DFT results

| Crystal | Space group | Functional | V/N [Å³/atom] |
|---|---|---|---|
| kravtsovite (PdAg2S) | - | r2SCAN | 17.4 |
| monoclinic Pd3AgBi | #11 | PBEsol | 16.8 |
| monoclinic K3TiSe3 | #14 | r2SCAN+rVV10 | 30.4 |
| orthorhombic TiGeSi | #43 | r2SCAN | 14.9 |
| orthorhombic Sc3InO2 | #59 | r2SCAN | 18.0 |
| trigonal Nb4W3Mo2 | #164 | r2SCAN | 16.6 |
| MgAlON | Pca21 | HSE06 | 11.1 |
| orthorhombic Mo2C | - | r2SCAN | 12.4 |